With RPBE//rev-vdW-DF2, we obtain for the reaction Ni(acac)2* → Ni(acac)* + acac* on Ni/Si-terminated NiSi(111) precovered with 2.6 H per nm² (1.54 nm² cell, acac: acetylacetonate) (remark: the layer rearranges into a higher form than its reference, and a lower one may exist; the path may rise further; only an estimate, as no saddle converged; DFT didn't follow the whole path; the reactant is unbound in this method, so this means little) an energy barrier for the surface reaction from the adsorbed initial state of 0.82 eV. With rev-vdW-DF2//r2SCAN+rVV10, we obtain for the etch step (*N)2Si(OH)2 + H2O(g) → (*N)Si(OH)3 + *NH (H2O breaking the Si-N back bond; once the site has reacted with 1 H2O; the site also has a dative bond to *NH2) on (0001) face of beta-Si3N4 carrying 6.0 OH and 6.0 NH groups per square nanometer (periodic slab with a lateral area of 1.50 nm²) (remark: not checked against measurements; includes the relief of any strain from the step before; other bonds change too; the surface is metastable, as it has a lower form) an E_rxn (product minus isolated reactants) of -1.53 eV. With r2SCAN+rVV10, we obtain for the reaction Si-O + CH3OH → Si-OCH3 + H-O of one molecule with one Si-O bond in amorphous silicon oxycarbide with 9% C and no H (modelled as Si42C10O64) (at one 1.63 Å bond picked as typical, with the attacked Si bonded to 4 O, and the leaving O to 2 Si at an angle of 134° to the bond, with the molecule beside it, before it reacts) (remark: the glass is a bond-switching model) a r(Si_attacked–O_leaving) of 1.63 Å, a separation between the Si under attack and the incoming molecule's O of 6.52 Å, a r(O_mol···H_transferred) of 0.97 Å and a separation between the departing oxygen and the hydrogen being transferred of 6.77 Å. With a mean-field microkinetic model on r2SCAN+rVV10//rev-vdW-DF2 (worse than guessing on published processes), we obtain for thermal ALD of TiSi on Si-terminated TiSi(210) (axes b < c < a) from Ti(CH3)2Cp2, then SiHCl3, then H2 (doses: 10 Pa for 2 s then 100 Pa for 10 s then 100 Pa for 10 s, with 5 s purges) (remark: this model missed its lab check; growth from the precursor alone may be false; the model has no sink for the precursor's carbon, so any that stays limits growth; some by-products' volatility is assumed; self-limited growth, with solid TiC favoured; the cycles swing, perhaps falsely, and their mean is taken) a net Si loading per cycle at T = 400 °C of 0.55 atoms/nm² and a net Ti loading per cycle at T = 400 °C of 0.56 atoms/nm². With HISS, we obtain for a substitutional carbon defect (C_Si) near the SiO2-on-SiC interface (4H polytype, (11-20) plane) (d = 2.0 Å from interface 2 into a-SiO2, first shell 1 C / 3 O) (remark: one site in one model; one charge is only metastable; includes a wider rearrangement of the stack; its depth differs with its charge; the same calculation in HSE06 missed its lab check) an E_t − E_v (+2/+1), 4H-SiC of -0.15 eV. With HSE06 on r2SCAN geometries, we obtain for an O atom (bonded to 4 In at 2.10 to 2.21 Å) in a-In–Ga–Zn–O with cation ratio In:Ga:Zn = 10:1:1 (melt-quench model no. 5, without defects) (remark: such values missed their lab check; a learned potential made the glass; the sign means little, as η is near 1) a C_Q (e²qQ/h) of ¹⁷O of -2.37 MHz. Calculations on a C atom (bonded to 3 H and Si; one of 3 alike) of intact adsorbed SiMe3(NMe2) on am-Al2O3 with a surface OH concentration of 7.2 per nm² (surface coverage 0.90 nm⁻²) with r2SCAN ΔSCF on r2SCAN+rVV10 geometries (remark: not checked against measurements; one small patch, and a learned potential made the glass; the surface is metastable, as it has a lower form) yield a XPS chemical shift of C 1s with respect to C bonded to 3 H and one Si in gaseous (dimethylamino)trimethylsilane of 0.03 eV. Calculations on the gas-phase dissociative electron attachment e⁻ + AsMe2(NHtBu) → AsMe2⁻ + NHtBu with PBE0-D3(BJ)//ωB97X-D3(BJ) (remark: not checked against measurements) yield a thermochemical reaction threshold ΔE(0 K) of 2.04 eV. Calculations on Au on Si's site next to interstitial Cr in diamond cubic Si [Fd-3m] (net spin 2 μB at charge +1 and 3 μB at charge 0) with DD-r2SCAN + one-dimensional multiphonon theory with HSE06 coupling (remark: may be a broken-symmetry spin state; other routes probably dominate; such values missed their lab check badly, and real capture can be far faster) yield a hole capture cross section by direct multiphonon emission at room temperature for the defect in charge state 0 of 1.1e-15 cm². With rev-vdW-DF2, we obtain for Ti(N(CH3)2)2Cl adsorbed on Si/Ti-terminated Ti5Si3(0001) (remark: this method missed its lab check; the program warned about an electronic state) an energy of formation from Ti(s), CH4(g), NH3(g), HCl(g) and H2(g) of -1.92 eV. With HSE06 on r2SCAN geometries, we obtain for an O atom (neighbours Ga at 1.83 Å (which has 4 O), Ga at 1.86 Å (4 O), Ga at 1.99 Å (5 O); 2.38 Å from the defect) at an O vacancy holding one H (charge +1; as H on metal; the missing O was bonded to 3 Ga; nearest metals Ga at 1.7 Å, Ga at 2.3 Å, Ga at 2.5 Å, Ga at 2.9 Å and Ga at 3.3 Å) in amorphous GaZnO_x (Ga/Zn = 5/1) (remark: such values missed their lab check; a learned potential made the glass) a C_Q (e²qQ/h) of ¹⁷O of 5.78 MHz and a quadrupolar asymmetry parameter η_Q of 0.62. With r²SCAN, we obtain for vacancy-assisted Sb migration in cubic zirconium(IV) carbide [Fm-3m, No. 225] (substitutional on the C site, paired with V_C) (remark: not checked against measurements; activation energies built on it missed their lab check) a migration barrier in all three dimensions of 3.49 eV and a highest saddle-point energy for solute jumps, relative to the most stable solute–vacancy pair of 3.06 eV. Calculations on an adlayer of CH3CH(CH2)CH3 on Al-terminated D023-ZrAl3(110) (1.47 nm² cell) with r2SCAN+rVV10//rev-vdW-DF2 (remark: not checked against measurements) yield an average formation energy per adsorbate with respect to CH4 and H2 gases, 0.7 adsorbates/nm² of 2.32 eV, an average formation energy per adsorbate with respect to CH4 and H2 gases, 1.4 adsorbates/nm² of 2.34 eV, an average formation energy per adsorbate with respect to CH4 and H2 gases, 2.0 adsorbates/nm² of 2.29 eV, an average formation energy per adsorbate with respect to CH4 and H2 gases, 2.7 adsorbates/nm² of 2.30 eV, an average formation energy per adsorbate with respect to CH4 and H2 gases, 3.4 adsorbates/nm² of 2.33 eV and an average formation energy per adsorbate with respect to CH4 and H2 gases, 4.1 adsorbates/nm² of 2.33 eV. Calculations on an H atom (of a hydroxyl; nearest O at 0.982 and 1.91 Å; its O has Ga at 1.93 Å (which has 5 O), Ga at 2.11 Å (6 O), In at 2.62 Å (6 O)) at interstitial H (charge +1; as a hydroxyl; nearest metals Ga at 2.4 Å, In at 2.6 Å, Ga at 2.6 Å, In at 2.9 Å and In at 2.9 Å) in a-In–Ga–Zn–O with cation ratio In:Ga:Zn = 3:1:1 with HSE06 on r2SCAN geometries (remark: such values missed their lab check, which had only other elements; a learned potential made the glass) yield a NQCC C_Q for ²H of 0.244 MHz and a quadrupolar asymmetry parameter η_Q of 0.04. Calculations on an O atom (bonded to 3 In; 3.53 Å from the defect) at an O vacancy (charge 0; the missing O was bonded to 4 In; nearest metals In at 1.6 Å, In at 1.9 Å, In at 2.0 Å, In at 2.7 Å and In at 3.6 Å) in a-In–Ga–Zn–O with cation ratio In:Ga:Zn = 4:1:1 with r²SCAN (remark: not checked against measurements; a learned potential made the glass; with the core hole its sign may differ) yield an O 1s binding energy shift in the initial-state approximation, relative to the O mean in the pristine film of -0.36 eV and an O 1s binding energy shift without final-state effects, relative to the same atom in the absence of the defect of 0.05 eV. With r²SCAN, we obtain for Hf0.75Zr0.25O2 (polar orthorhombic Pca2₁) doped with Ba on 3.12% of the cation sublattice and charge-balanced by vacancies on 1.56% of O sites (no applied stress, one quasirandom Hf23Zr8BaO63 supercell, lowest-energy route found for polarity inversion of 32 f.u., path unconstrained) (remark: not checked against measurements; may be too low) a polarization switching barrier of 55.5 meV per formula unit. Calculations on the gas-phase dissociative electron attachment e⁻ + Si(SiMe3)F3 → Si(SiMe3)F2 + F⁻ with CCSD(T)//ωB97X-D3(BJ) (remark: not checked against measurements) yield a thermochemical reaction threshold ΔE(0 K) of 3.57 eV. With RPBE on r2SCAN geometries, we obtain for Os impurity in cubic rhodium aluminide [Pm-3m, No. 221] (chemical potentials bounded by the elemental phases or spontaneous vacancy formation, competing compounds not considered) (remark: the same calculation in r2SCAN missed its lab check) a Q (V_Rh mechanism, equilibrium, Rh-rich, from the most stable site) of 5.88 eV and an activation energy for Rh-vacancy-mediated diffusion at equilibrium under Al-rich conditions, referenced to the most stable site of 4.29 eV. With rev-vdW-DF2//r2SCAN+rVV10, we obtain for the removal of one surface atom as CO2(g) on initially bare 4H-SiC(11-20) after adsorption of 7.5 O per nm² (lateral cell area of 1.07 nm²) (remark: not checked against measurements; a rebuilt layer, which a real surface needn't reach; an upper bound) an E_removal (easiest site found, any ligands from the surface) of 4.76 eV. Calculations on an O atom (bonded to 1 In and 3 Zn; 3.46 Å from the defect) at interstitial H (charge +1; as a hydroxyl; nearest metals Zn at 2.4 Å, Zn at 2.5 Å, In at 2.7 Å, In at 2.7 Å and Zn at 3.0 Å) in amorphous In-Zn oxide (In:Zn = 1:2) with LAK on r2SCAN geometries (remark: such values missed their lab check; a learned potential made the glass) yield a C_Q (e²qQ/h) of ¹⁷O of -1.73 MHz. Calculations on V_O with NH added, near the amorphous La2O3/amorphous SiO2 interface (z = 0.5 Å into amorphous La2O3, with z = 0 at interface 1) with HISS (remark: one site in one model; the passivant doesn't stay bonded at the defect; an unsure charge correction; its depth differs with its charge; the same calculation in HSE06 missed its lab check) yield an E(+3/0) − E_V, with E_V of amorphous La2O3 of 2.12 eV. Calculations on a substitutional As impurity at the O site (As_{O}) in monoclinic zirconium(IV) oxide [P21/c, No. 14] (O site with Zr coordination number 3 and average bond distance 2.09 Å, supercell moment 1 μB for charge +6, 0 μB for charge +5, metastable atomic arrangement for charge +6) with DD-r2SCAN (remark: it has rearranged away from the named sites; one charge is never the lowest (negative U); an unsure charge correction; such values missed their lab check) yield a vertical photoluminescence energy for electron capture at charge +6 of 4.26 eV. With rev-vdW-DF2, we obtain for an ordered monolayer of the thiol C11H25NS (R-SH → RS* + ½ H2, R = 11-aminoundecyl) on bare (110) surface of RuAl (molecules packed at 5.32 per nm², 2 to a cell) (remark: this kind of calculation missed its lab check; r2SCAN+rVV10's magnetism here may be an artefact; such changes were mostly too negative) a work function shift relative to the uncoated surface of -0.75 eV. With DFT-LDA, we obtain for polar orthorhombic (Pca21) HfO2 with Y on 3.12% of the cation sites and V on 3.12% of the cation sites (σ = 0, single SQS configuration, Hf30YVO64) (remark: not checked against measurements) an average high-frequency dielectric constant ε_∞ of 5.32. Calculations on the cleavage of the Ga–O bond by H2O2 (O–O bond retained) in water for the GaF2(H2O)-OGa(OH)2(H2O) cluster model of Ga2O3 (3 additional explicit water molecules, 1 M etchant, pathway in which the metal first binds the incoming group) with ωB97M-V/C-PCM//B3LYP-D4 (remark: this method missed its lab check; includes the metal's uptake of water; the metal may hold too few waters; forms with a further bridge, which can be much lower, were left out) yield a Gibbs free energy of the reactant complex relative to the separated reactants at 25 °C of -35.5 kJ/mol, a G(TS1) − G(separated reactants) for Ga–O bond formation with H transfer at 25 °C of -7.8 kJ/mol, a Gibbs free energy of the intermediate (bond intact, new non-water ligand on the metal) relative to the separated reactants at 25 °C of -31.8 kJ/mol, a G(TS2) − G(separated reactants) for the Ga–O bond-breaking step at 25 °C of 1.2 kJ/mol and a ΔG of the product complex vs. separated reactants (25 °C) of -15.0 kJ/mol. With r²SCAN, we obtain for As substituting for Si at the coincidence interface of tetragonal MoSi2(110) with bcc Ta(110) (substituting on the most open Si site, one solute atom per 1.06 nm², matched at 3:7 surface cells, rotated by 24.7°, Ta strained by 1.4% and -3.1%) (remark: not checked against measurements; an idealized interface, with no sites tried inside the Ta) a ΔE_seg from a substitutional site in bulk MoSi2 (negative = attractive) of -0.38 eV. Calculations on gaseous BCl2(SMe) (name: dichloro(methanethiolato)borane) with binary-encounter-Bethe (BEB) theory on G0W0 levels//ωB97X-D3(BJ) (remark: not checked against measurements) yield an electron ionization (EI) cross-section peak energy of 68 eV. With GGA-PBEsol, we obtain for oxygen diffusion along the CSL heterointerface of Cu(111) and Ru(0001) (CSL-type match of 13:12 surface cells, in-plane rotation 16.1°, Ru strain -2.7% and -2.7%) (remark: the same calculation in r2SCAN missed its lab check; an idealized interface; metastable, as the host can rebuild around the defect) an energy of O in the substitutional position above its ground-state configuration there of 0.34 eV. Calculations on vacancy-assisted Os migration in tetragonal N3 Nb4 [I4/mmm, No. 139] (substitutional on the Nb site, paired with V_Nb) with optB86b-vdW on r2SCAN geometries (remark: the same calculation in r2SCAN missed its lab check) yield a diffusion activation energy at constant vacancy concentration of 2.97 eV. Calculations on a bilayer of GaSe-type GaInS2 (S-In-Ga-S from the bottom) on HfSe2 in AbC CaaC stacking (atomic planes listed from the bottom, A/B/C for anions, layers strained to share one in-plane unit cell) with HSE06-D3(BJ) on r2SCAN+rVV10 geometries (remark: not checked against measurements) yield a ΔV (top vacuum − bottom vacuum) of 438.4 mV. With LC-ωPBE-D3(BJ)/SMD//B3LYP-D4, we obtain for the aqueous cleavage of the Si-O bond of SiF3-OSn(OH)3 (a cluster model of a silicate of Sn) by OH⁻ (3 further explicit waters, etchant at 1 mol/L, associative path) (remark: this method missed its lab check; includes the metal's uptake of water; the metal may hold too few waters; forms with a further bridge, which can be much lower, were left out) a Gibbs free energy of the reactant complex relative to the separated reactants at 25 °C of -96.4 kJ/mol, a G(TS1) − G(separated reactants) for Si–O bond formation with H transfer at 25 °C of -81.1 kJ/mol, a ΔG of the first intermediate (adduct) vs. separated reactants at 25 °C of -97.5 kJ/mol, a relative Gibbs energy of TS2 (2 H transfers, 25 °C, separated reactants = 0) of -73.3 kJ/mol, a Gibbs free energy change from the separated reactants to the second intermediate, an adduct, at 25 °C of -93.2 kJ/mol and a Gibbs energy ΔG of transition state 3 (silicon–oxygen bond formation) at 25 °C with respect to the reactants at infinite separation of -76.8 kJ/mol. Calculations on the reaction O-H* + Ti(NMe2)4 → O-Ti(NMe2)3* + HNMe2 (first ligand exchange) on hydroxylated bixbyite Y2O3(111) with 3.1 bridging OH/nm² (1.94 nm² slab cell) with r2SCAN+rVV10 (remark: this method missed its lab check on barriers; a higher saddle may lie on the way) yield a transition-state energy relative to the separated reactants of -1.14 eV and a reverse barrier from the adsorbed products of 1.29 eV.